First-principles data

Task: estimate the r2SCAN result for monoclinic ZrSnO<sub>4</sub> in P2/c, no. 13.
Answer: bulk modulus 183 GPa